We ran G0W0@r²SCAN + r²SCAN relaxation energies on an arsenic-on-hafnium substitution in monoclinic hafnium dioxide [#14] (remark: the host's gap may be too narrow; not converged with the cell's size; not checked against measurements) and found that its transition level (+1/-1) above E_v is 2.31 eV.